Computed values

At the PBEsol at r2SCAN's lattice level, phosphorus on the germanium site adjacent to hafnium on the germanium site in alpha-quartz GeO$_{2}$ [P3$_{1}$21] (defect charge +1, C1 point symmetry) shows an average distance between the defect P atom and 4 neighboring O atoms of 1.549 Å.